{"formula": "clean Cu(111) surface", "case": "reaction [C6H5N]H* + RuO4 → [C6H5N]ORuO2(OH)* at a full inhibitor layer of aniline (bound by aniline → C6H6N* + ½ H2; 5.4 per nm²), 1.48 nm² cell", "xc": "r²SCAN+rVV10", "TS bond length of the reacting H–O pair [Å]": 1.70, "TS bond length of the reacting C–O pair [Å]": 1.79, "TS bond length of the reacting C–H pair [Å]": 1.13}
{"formula": "a-SiO₂ with an OH site density of 4.1 sites/nm²", "case": "reaction O-H* + Hf(OtBu)4 → O-Hf(OtBu)3* + tBuOH (Hf(OtBu)4 = tetrakis(tert-butoxo)hafnium) at a full inhibitor layer of acetic acid (bound by AcOH + OH* → C2H3O2* + H2O; 3.4 per nm²), less one molecule per cell,, 1.45 nm² cell", "xc": "r²SCAN+rVV10", "remark": "an unconfirmed saddle; one patch of a glass that a learned potential made; the slab has a lower form", "reacting H-O distance at the transition state (shorter of two) [Å]": 1.13, "d_long(H-O) of the reacting pairs at the TS [Å]": 1.30, "reacting Hf-O distance at the transition state (shorter of two) [Å]": 2.12, "d_long(Hf-O) of the reacting pairs at the TS [Å]": 2.46}
{"formula": "amorphous HfO2 with 6.7 OH per nm²", "case": "reaction [C4H9O3P]H* + Hf(OtBu)4 → [C4H9O3P]Hf(OtBu)3* + tBuOH (Hf(OtBu)4 = tetrakis(tert-butoxo)hafnium) at a full inhibitor layer of butylphosphonic acid (bound by BuPO3H2 + OH* → PC4H10O3* + H2O; 3.3 per nm²), less one molecule per cell,, 1.19 nm² cell", "xc": "r²SCAN+rVV10", "remark": "one patch of a glass that a learned potential made", "reacting H-O distance at the transition state (shorter of two) [Å]": 1.08, "d_long(H-O) of the reacting pairs at the TS [Å]": 1.37, "reacting Hf-O distance at the transition state (shorter of two) [Å]": 2.09, "d_long(Hf-O) of the reacting pairs at the TS [Å]": 2.83}
{"formula": "non-crystalline Si₃N₄ with 4.3 surface NH₂ and 4.3 surface NH per square nanometer", "case": "reaction [C4H10N]H* + RuO4 → [C4H10N]ORuO2(OH)* at a full inhibitor layer of butylamine (bound by BuNH2 → C4H11N*; 1.7 per nm²), less one molecule per cell,, 1.16 nm² cell", "xc": "r²SCAN+rVV10", "remark": "an unconfirmed saddle; one patch of a glass that a learned potential made; the slab has a lower form", "TS bond length of the reacting H–O pair [Å]": 1.16, "TS bond length of the reacting C–O pair [Å]": 2.63, "TS bond length of the reacting C–H pair [Å]": 1.41}